First-principles data

hexagonal tungsten mononitride in P-6m2, No. 187, Cd substitutional on W (Cd_W), 1/18 substitution by HSE12s -> electronic density of states near the Fermi level (within about 0.4 eV) 0.303 states/eV per atom